First-principles data

Li₄Sr₄Bi₃Sb (No. 107) by hybrid DFT (HSE06) -> calculated VBM–CBM gap 1.19 eV
MgCu₂SiSTe₃ (No. 8) by DFT (LDA) -> calculated VBM–CBM gap 0.84 eV
Cs₂SnCl₄Br₂ (No. 139), (100) slab, 15.0 Å film by hybrid DFT (HSE06) -> calculated VBM–CBM gap 3.56 eV
V₄W₃ (No. 139), (101) slab, 9.1 Å film by DFT (r2SCAN) -> calculated VBM–CBM gap 0.00 eV
Ti₂Zn₅Si (No. 55), (100) slab, 10.9 Å film by hybrid DFT (HSE06) -> calculated VBM–CBM gap 0.00 eV
Sc₂ZrIn, (100) surface slab, about 13 Å thick ({110} on the underlying tetragonal axes) by DFT (LDA) -> calculated VBM–CBM gap 0.00 eV
Rh₂Co₁₂NiPt (No. 139) by N12 -> calculated VBM–CBM gap 0.00 eV
MgBe₂S₃ (No. 9), (010) slab, 10.9 Å film by DFT (r2SCAN) -> calculated VBM–CBM gap 3.87 eV
Sr₂CaAu (No. 62), (110) slab, 9.4 Å film by DFT (PBEsol) -> calculated VBM–CBM gap 0.00 eV
BeAg₂SnSe₄ (No. 82), (100) slab, 11.8 Å film by hybrid DFT (HSE06) -> calculated VBM–CBM gap 0.00 eV
Hf3Ir3GaGe2 (P-62m), (10-10) surface, 5.6 Å film by hybrid DFT (HSE06) -> calculated VBM–CBM gap 0.00 eV
CdSb₂ (No. 164) by hybrid DFT (HSE06) -> calculated VBM–CBM gap 0.00 eV